With DFT-LDA, we obtain for AgGaS2 (space group #31) (remark: doubtful: it includes the strain energy of another functional's geometry) an energy difference ΔE with respect to the I-42d ordered configuration of 96.21 meV atom⁻¹. Calculations on ZnSiP2 (space group #25) with DFT (PBE) yield an energy difference ΔE with respect to the I-42d ordered configuration of 48.35 meV atom⁻¹.